First-principles data

CrFe₆Mo₂Si₃ (Immm, orthorhombic) / optPBE-vdW (remark: doubtful: it includes the strain energy of another functional's geometry) / ΔH_mix relative to CrFe₂Si (Fm-3m) and MoFe₂Si (Fm-3m) 2.118 meV/atom